{"compound": "β-Ga2O3", "space_group": "C2/m", "system": "substitutional silver on the gallium site (AgGa), Ga site with 6 O ligands, mean bond length 2.00 Å, net spin moment 0 μB when the charge is +2 and 1 μB when it is +1", "method": "HSE06 + one-dimensional multiphonon theory", "remark": "the host also self-traps holes; the repulsion is overstated; depends on where the coupling is taken; such values missed their lab check badly, and real capture can be far faster", "direct NMP hole capture cross section, 300 K, charge state +1 [cm²]": 2.3e-21, "direct NMP hole capture cross section, 150 K, charge state +1 [cm²]": 3.2e-23, "direct NMP hole capture cross section, 450 K, charge state +1 [cm²]": 1.9e-20, "direct multiphonon rate coefficient for hole capture at T = 300 K into the defect with initial charge q = +1 [cm³/s]": 1.4e-14, "activation energy of the hole capture cross section near 300 K for charge state +1 [eV]": 0.15}
{"compound": "amorphous InGaZnO4 with a low mass density of 4.75 g cm⁻³", "system": "12 O atoms (those within 4 Å of the defect) at an O vacancy holding one H (charge +1; as H on metal; the missing O was bonded to 1 In, 1 Ga and 1 Zn; nearest metals Zn at 1.8 Å, Ga at 2.2 Å, In at 2.2 Å, Ga at 3.2 Å and Zn at 3.7 Å)", "method": "r²SCAN", "remark": "not checked against measurements; a learned potential made the glass; without the cell's charged background, about 0.2 eV higher per unit of positive charge", "mean O 1s binding energy shift in the initial-state approximation, relative to the same atoms without the defect [eV]": 0.20}